Task: estimate the DFT (PBEsol) result for Cd incorporated on the W sublattice in MnP-type PW (Pnma, orthorhombic) (1 in 16).
Answer: density of electronic states g(E) within roughly 0.4 eV on either side of the Fermi level 0.465 states/eV per atom

Q: What does MS0 give for neutral B in an interstitial position in IrNZr3 (Cmcm, orthorhombic) (30-atom cell)?
A: The density of electronic states g(E) within roughly 0.4 eV on either side of the Fermi level is 0.567 states/eV per atom.

Task: estimate the optB88-vdW result for Ag incorporated on the Au sublattice in Au2CaGa2Zn2 (R-3m, rhombohedral) (12.5% Ag).
Answer: density of electronic states g(E) within roughly 0.4 eV on either side of the Fermi level 0.369 states/eV per atom

Q: What does DFT (PBEsol) give for Zn incorporated on the Co sublattice in Al2CoFe (P4/mmm, tetragonal) (1 in 8)?
A: The density of electronic states g(E) within roughly 0.4 eV on either side of the Fermi level is 0.851 states/eV per atom, the spin polarization near E_F is -14.01 %, the net spin magnetisation per cell is 1.481 μ_B and the maximum site-projected spin moment is 0.234 μ_B.